Simulation summary

Calculations on Sc3MoN4 (110) in P2/c, No. 13 (7.9 Å film) with PET-OMAD-S (machine-learned potential) yield a surface energy γ of 2.12 J/m^2.
With MACE-MPA-0 (machine-learned potential), we obtain for ZrTa3Al2C2 (11-20) in P3m1, No. 156 (4.7 Å film) a surface energy γ of 2.42 J/m^2.
With PBEsol, we obtain for LiSbF6 (10-10) in R-3, No. 148 (4.5 Å film) a surface energy γ of 1.30 J/m^2.
Calculations on the (110) surface of Sc4ZrZn in P4/mmm (9.1 Å film) with PBEsol yield a surface energy γ of 1.31 J/m^2.
With r2SCAN+SOC, we obtain for ScHfZn2 (110) in Fm-3m, No. 225 (4.6 Å film) (remark: doubtful: it includes the strain energy of another functional's geometry) a surface energy γ of 1.50 J/m^2.
Calculations on Ti4Ru (11-20) in R-3m, No. 166 (8.8 Å film) with PET-OMat-S (machine-learned potential) yield a surface energy γ of 1.88 J/m^2.
With r2SCAN+SOC, we obtain for YScAs (101) in P4/nmm, No. 129 (14.4 Å film) (remark: doubtful: it includes the strain energy of another functional's geometry) a surface energy γ of 1.64 J/m^2.
With r2SCAN, we obtain for the (010) surface of LiFeAl2O6 in C2/m (8.4 Å film) (remark: not the ground state) a surface energy γ of 1.54 J/m^2.
With SevenNet-0 (machine-learned potential), we obtain for Sr2CeO4 (100) in Pbam, No. 55 (15.2 Å film) a surface energy γ of 0.97 J/m^2.
Calculations on the (001) surface of In2BiTe in Cmcm (6.1 Å film) with WC (remark: doubtful: it includes the strain energy of another functional's geometry) yield a surface energy γ of 0.24 J/m^2.
With HSE06, we obtain for CaZnO2 (001) in Pnma, No. 62 (5.3 Å film) a surface energy γ of 0.83 J/m^2.
Calculations on the (311) surface of Y3Al in Pm-3m (8.5 Å film) with HSE06 (remark: doubtful: it includes the strain energy of another functional's geometry) yield a surface energy γ of 1.12 J/m^2.